Calculated properties

We ran PET-OMAD-S (machine-learned potential) on CMoNTi (R-3m) and found that its mean atomic volume is 9.8 Å³ per atom.